Calculated properties

Within r²SCAN on HSE06 geometries, the C(N)-Ca(Al) complex in w-aluminum nitride (charge +1, spin 1/2, about Cs symmetry, nucleus: Al with 4 N at 1.86 to 1.94 Å, 1.94 Å from the atom with the most spin) (remark: this charge is never the stable one) is found to have a ²⁷Al quadrupolar coupling constant of 8.58 MHz and a net unpaired spin inside the atomic Voronoi polyhedron of -0.003 electrons.
The Ca(Al)-V(Al) complex in alpha-aluminum oxide (charge -3, spin 1/2, about C1 symmetry, nucleus: Al with 6 O at 1.83 to 1.98 Å, 1.83 Å from the atom with the most spin) was studied in HSE06 hybrid DFT, where its ²⁷Al quadrupolar coupling constant equals -4.91 MHz, its electric field gradient asymmetry parameter equals 0.58, its net unpaired spin inside the atomic Voronoi polyhedron equals -0.007 electrons, its s contribution to the site's PAW-sphere spin magnetisation equals -0.003 electrons, its net p-electron spin within the atom's projector augmented-wave sphere equals -0.005 electrons and its d-projected spin magnetization within the atom's PAW sphere equals -0.001 electrons.